DFT results

* YZn3N3 [P63/mmc], holes: HSE06+SOC highest power factor normalised by the relaxation time at 300 K 9.7 ×10¹⁰ W/(m K² s), highest power factor normalised by the relaxation time at 600 K 23 ×10¹⁰ W/(m K² s), highest power factor normalised by the relaxation time at 900 K 33 ×10¹⁰ W/(m K² s)
* Hg4BeSe5 [I-4], holes: r2SCAN+SOC (remark: The undoped crystal's own electrons and holes change the coefficient by 10 μV/K or more up to 10¹⁹ per cm³ at 300 K, up to 10¹⁹ at 600 K and up to 10²⁰ at 900 K, and the second set's often at heavier doping and lower temperature too. Those values, of which some even have their sign reversed, hang on the gap, and on giving electrons and holes the same relaxation time. r2SCAN usually makes a gap too narrow. HSE06 gives these bands a gap of 0.50 eV) (S²σ/τ)_max at T = 300 K subject to abs(S) ≥ 100 μV/K 6.3 ×10¹⁰ W/(m K² s), (S²σ/τ)_max at T = 600 K subject to abs(S) ≥ 100 μV/K 25 ×10¹⁰ W/(m K² s)